Calculated properties

* Sc3AlN4 (space group #65), substitutional oxygen impurity at the nitrogen site (next to 1 Al and 5 Sc), 1 in 16: DFT (PBE) (remark: doubtful: it includes the strain energy of another functional's geometry) ΔE_sub -2.91 eV
* Ge3Si5 (space group #156), neutral germanium self-interstitial, 32-atom cell: DFT (PBE) greatest distance moved by any host atom 1.437 angstrom
* Hf3TiSe8 (space group #12), sheet, 1 layer: PBE+D3(BJ) thickness d from the bottommost to the topmost atom 3.208 angstrom, a 7.384 angstrom
* zincblende SiGe (space group #216), (1 1 0) surface, 11.8 Å film, hydrogen-capped: DFT (PBEsol) z_max − z_min of the non-H nuclei in the slab 9.734 angstrom, minimum pair distance r_min (H atoms omitted) 2.382 angstrom